[rev-vdW-DF2] atomic Br adsorbed on Si-terminated Mo3Si(110) precovered with 11.8 Si per nm², 1.35 nm² cell (remark: the surface itself rearranges): shortest interfacial Br–Si bond, adsorbate Br to surface Si = 2.27 angstrom